Simulation summary

a-Si₃N₄ with an areal density of 4.3 per nm² for NH₂ and 4.3 per nm² for NH, tricarbonyl(trimethylenemethane)ruthenium adsorbed on a full inhibitor layer of methanesulfonic acid (bound by MeSO3H + NH2* → CH3SO3* + NH3; 3.4 per nm²), less one molecule per cell,, 1.16 nm² periodic slab model by r2SCAN+rVV10 (remark: one patch of a glass that a learned potential made; the slab has a lower form) → nearest-neighbour distance from the molecule's O to surface H 2.28 Å, Δz of the precursor's Ru from the undisturbed layer's top heavy atom, positive above it 1.3 Å, net Bader charge on the adsorbed molecule -0.01 e